Calculated properties

compound  space group  theory  remark  formation energy [eV/atom]  experiment
RhCu3  #187  LDA  -  0.07  -
Mg2GeS4  #227  rSCAN  -  -1.07  -
LaPtN  #131  optB88-vdW  doubtful: it includes the strain energy of another functional's geometry  -1.05  -
BN  #42  HSE06  doubtful: it includes the strain energy of another functional's geometry  -1.32  BN (phase not stated): formation enthalpy -60.7 kcal/mol (powder, 298 K, combustion calorimetry)
NbPdS2  #187  OFR2  -  -0.89  -
HfTi2ZrO8  #44  MACE-MPA-0 (machine-learned potential)  -  -3.36  -
TlSnGaF6  P3  PBEsol  -  -2.31  -
MoVS2Se2  P3m1  r²SCAN  doubtful: it includes the strain energy of another functional's geometry  -0.90  -